## ThAu2Hg (Fm-3m)
r²SCAN results
R(450 nm): 37 %
R(550 nm): 44 %
R(633 nm): 68 %
R(650 nm): 71 %